Simulation summary

C (Fd-3m), Ru on C's site, charge +1, 1 unpaired electron by DFT-r2SCAN (remark: rough, as its electronic state depends on the k-points; sensitive to a small gap between the defect's levels) => on-site force constant of Ru (softest direction) 41.3 eV/Å², on-site force constant of Ru (intermediate direction) 42.6 eV/Å², on-site force constant of Ru (stiffest direction) 47.2 eV/Å²